Computed values

1. KNO2 in Cm, electrons: HSE06 + spin-orbit coupling (remark: The electrons are so heavy that they may hop rather than move in bands, which the calculation assumes) thermopower S with 1e+18 carriers/cm³ at 900 K -859 μV K⁻¹, thermopower S with 1e+19 carriers/cm³ at 900 K -660 μV K⁻¹, thermopower S with 1e+20 carriers/cm³ at 900 K -462 μV K⁻¹, thermopower S with 1e+21 carriers/cm³ at 900 K -262 μV K⁻¹